First-principles data

Mo2Ru intermetallic (I4/mmm) was studied in PBEsol, where its density of states within about 0.2 eV of the Fermi level equals 1.232 states/eV per atom, its mean Fermi velocity equals 4.180 10⁵ m/s, its shear modulus (Hill average) equals 72.98 GPa, its Young's modulus (Hill average) equals 201.7 GPa, its elastic constant C11 equals 362.5 GPa and its elastic constant C12 equals 262.7 GPa.
Within PBEsol0, SrMgPO4F (C2/c) is found to have an elastic Debye temperature of 513.4 K.